N in-diffusion at Al/Ni-terminated NiAl(110), most weakly bound N adatom at a coverage of 5.7 atoms/nm² (4 per cell), the rest remaining adsorbed, from its most stable surface site to its most stable subsurface site within 2.15 Å of the surface
functional: RPBE + harmonic transition-state theory on rescaled rev-vdW-DF2 geometries and vibrations
remark: not checked against measurements
common logarithm of the first-order rate constant (s⁻¹) at 200 °C: -3.7
common logarithm of the first-order rate constant (s⁻¹) at 300 °C: -0.8
common logarithm of the first-order rate constant (s⁻¹) at 400 °C: 1.3

cubic BN, La at the B position, 1E20 defects/cc, defect charge +2, free-carrier scattering off
functional: PBEsol (partly with r²SCAN force constants) + T-matrix and Boltzmann transport
remark: the same calculation in r2SCAN missed its lab check on dopants that give free carriers; the defect's scattering is probably a little low; from a small supercell, whose images affect the defect strongly
phonon thermal conductivity at 300 K with mean free paths limited to 20 nm by boundary scattering: 53.0 W/mK
phonon thermal conductivity at 300 K with mean free paths limited to 100 nm by boundary scattering: 119 W/mK
phonon thermal conductivity at 300 K with mean free paths limited to 1000 nm by boundary scattering: 186 W/mK

substitutional titanium on the molybdenum sublattice of an unsupported 2H-MoS2 monolayer at 4% tensile biaxial strain
functional: r²SCAN+rVV10
remark: such values missed their lab check
(0/−1) CTL above the VBM: 0.51 eV
(0/−1) CTL below the CBM: 0.37 eV
defect level ε(0/-1) with respect to the vacuum level: -5.39 eV
(−1/−2) CTL above the VBM: 1.41 eV
(−1/−2) CTL below the CBM: -0.53 eV
defect level ε(-1/-2) with respect to the vacuum level: -4.49 eV

clean (110)-oriented InAs surface, surface As atom (bonded to 3 In, and to Ti of the adsorbate; 0.4 Å below the adsorbate-free surface's top heavy atom) beside the adsorbed product of the step TiCl4 → TiCl3* + Cl*, coverage = 0.64/nm2
functional: r²SCAN ΔSCF on r²SCAN+rVV10 geometries
remark: its lab check passed, but had no case like this; its calibration, in a metal, may not carry over; the product may have lower forms
As 3d5/2 core-level binding energy (CLBE, from the surface's pre-adsorption vacuum level, aligned to one measured peak): 45.64 eV

the gas-phase protolysis Ru(Me-amd)2(CO)2 + HN(CH3)2 → Ru(N(CH3)2)(Me-amd)(CO)2 + HMe-amd, HMe-amd: N,N'-dimethylacetamidine, Me-amd: N,N'-dimethylacetamidinate
functional: PW6B95-D3(BJ)//ωB97X-D3(BJ) (ωB97X-V for some structures)
remark: the same calculation in ωB97M-V missed its lab check on transition metals' reaction enthalpies
enthalpy of reaction at 298 K: 109.2 kJ/mol

amorphous In-Ga-Zn oxide (In:Ga:Zn = 1:2:1), In atom (with a share of the trapped electrons; neighbours O at 2.06, 2.15, 2.33 and 2.64 Å; nearest metal Zn at 2.53 Å; 3.44 Å from the defect) at interstitial H (charge -1; as a hydroxyl; nearest metals Zn at 2.3 Å, Zn at 2.4 Å, Ga at 2.6 Å, Zn at 2.8 Å and Ga at 3.1 Å)
functional: DFT-r2SCAN
remark: such values missed their lab check, which had only other elements; a learned potential made the glass; metals trap two of the electrons, and in HSE06 such forms are almost never as stable as charge +1; the sign means little, as η is near 1
¹¹⁵In C_Q: -386 MHz
electric field gradient asymmetry parameter: 0.95

α-quartz SiO2, S–Sn defect pair (S_O–Sn_Si), charge -1, spin 1/2, about C1 symmetry, nucleus: O with 1 Si at 1.57 Å and 1 Sn at 2.00 Å, 2.0 Å from the atom with the most spin
functional: DFT-HSE06
a_iso(¹⁷O): -16.4 MHz
A_dip(¹⁷O) (A∥ = A_iso + 2A_dip): -1.54 MHz
quadrupolar coupling constant χ of oxygen-17: -5.04 MHz
asymmetry parameter η: 0.41
net spin within the atom's Voronoi cell: 0.009 electrons
local s-channel spin population (PAW-sphere projection): 0.002 electrons

a-Na2Si2O5, one N2 molecule, bottleneck geometry for a single cell: centre to nearest atom of the empty glass 0.74 Å, shortest guest–glass separation N···Na 2.34 Å
functional: r²SCAN+rVV10
remark: not checked against measurements; a learned potential made the glass; bonds of the glass change; what the saddle joins is unconfirmed; the barrier is only a lower bound for its path; one of the path's saddles is unconfirmed, so the barrier may be too low; a lower path may be missing
ETS − E_gas for permeation (TS: highest point of the easiest path through the glass, gas: free-gas reference state): 1.13 eV
diffusion barrier (highest point on the lowest-barrier path through the glass, relative to the lowest-energy site): 1.23 eV
permeation-barrier zero-point correction ΔE_ZPE: 0.05 eV

bimolecular gas-phase exchange Ti(CH3)Cl3 + SiH2Cl2 → TiH(CH3)Cl2 + SiHCl3
functional: ωB97M-V//ωB97X-D3(BJ)
remark: not checked against measurements
enthalpy of reaction at 298 K: 88.0 kJ/mol
Gibbs free energy change for the reaction at 100 °C and 1 bar: 83.3 kJ/mol
Gibbs free energy change for the reaction at 200 °C and 1 bar: 82.0 kJ/mol
Gibbs free energy change for the reaction at 300 °C and 1 bar: 80.6 kJ/mol
Gibbs free energy change for the reaction at 400 °C and 1 bar: 79.2 kJ/mol

one additional Br atom incorporated in an amorphous WSi2 matrix, one supercell, lowest-energy site, W at 2.50 and 2.57 Å and Si at 2.77 Å, without ZPE
functional: PBEsol on rescaled r²SCAN geometries
remark: not checked against measurements; the glass itself settled at a site, which makes this unsure; a site's energy may be too low, if the glass itself settled; a most stable site has a host atom moved to another place, and a lower one may have been missed; a learned potential made the glass
solution energy E_sol at the lowest-energy site (per atom, referenced to Br2 gas): 1.52 eV

reactant adduct in the vapor-phase ligand-exchange step ReCl5 + SiH(CH3)3 → ReHCl4 + SiCl(CH3)3, triplet state
functional: ωB97X-V
rhenium–chlorine distance for the bond that the reaction cleaves: 2.27 angstrom
Mayer bond order of the Re–Cl bond broken in the reaction: 1.09
silicon–hydrogen distance for the bond that the reaction cleaves: 1.55 angstrom
Mayer bond order of the Si–H bond broken in the reaction: 0.52
Re–H separation for the bond created by the reaction: 1.86 angstrom
bond order (Mayer) of the Re–H bond formed on going from reactants to products: 0.33

TiN(111), with a full layer of O in the places of the next N, recoil ejection of N from the surface, 18.31 eV N recoil perpendicular to and away from the surface, site 2.18 Å below the outermost atom, 6 N–Ti surface bonds, cell area 0.93 nm², 0 K, one run
functional: r²SCAN molecular dynamics
restoring force F acting on the recoiling N atom at 37.29 fs: 1.37 eV/Å
restoring force F acting on the recoiling N atom at 48.36 fs: 0.06 eV/Å
restoring force F acting on the recoiling N atom at 57.92 fs: -0.15 eV/Å
restoring force F acting on the recoiling N atom at 69.2 fs: 0.06 eV/Å

AlN (0001) slab carrying 0.75 F per top Al plus 2.0 adsorbed HF per nm², reaction HF(g) → HF(surface, split or whole), lateral cell area of 1.00 nm²
functional: RPA@PBEsol//r²SCAN+rVV10
remark: not checked against measurements; a rebuilt layer, which a real surface needn't reach; the polar slab has an unscreened field
average reaction energy from zero to this coverage: -1.94 eV

hydrogen-passivated Si(100)-2×1 surface with one H bonded to each dimer Si atom, reaction Si-H* + SiH3Me → Si-SiH2Me* + H2 (ligand exchange on a hydrogen-ended surface), periodic cell with a 1.18 nm² cross section
functional: transition-state theory on r²SCAN+rVV10
remark: not checked against measurements; a lower path may exist
log10 surface reaction rate constant (s⁻¹, from the adsorbed state, 300 °C): -9.2
log10 surface reaction rate constant (s⁻¹, from the adsorbed state, 400 °C): -6.2

NbN (space group P-6m2, No. 187), La diffusion via vacancies, substitutional on the Nb site, paired with V_Nb
functional: optB86b-vdW on r²SCAN geometries
remark: the same calculation in r2SCAN missed its lab check
activation energy of diffusion at a fixed vacancy concentration: 1.94 eV

F occupying the oxygen site in a-InGaZnO4 cooled from the melt at 3 K/ps, site-averaged value
functional: HSE06 (relaxed in HSE06)
remark: a learned potential made the glass; not checked against measurements; some of the neutral vacancies are shallow in r2SCAN, and may ionise in a larger cell
Fermi level, counted upwards from the conduction band minimum, at which the ion takes two electrons and parts into a neutral O vacancy and a distant ion (charge +1): 0.60 eV